Calculated properties

tantalum titanium carbide (Ta2TiC3) in Immm, neutral Va_C center (site 2 of 2), 30-atom supercell, referenced to the pure elements
functional: vdW-DF
remark: doubtful: it includes the strain energy of another functional's geometry
defect formation energy: 0.81 eV